Simulation summary

## ordered Ga0.75Al0.25As0.75Sb0.25 (Amm2), Hg substitutional on Al, 1 in every 4 substituted
PBEsol results
substitutional energy: 1.2 eV

## 2H-TaS2 (P63/mmc), sheet, 2 layers
PBE+D3(BJ) results
cleaving energy: 0.6 J/m2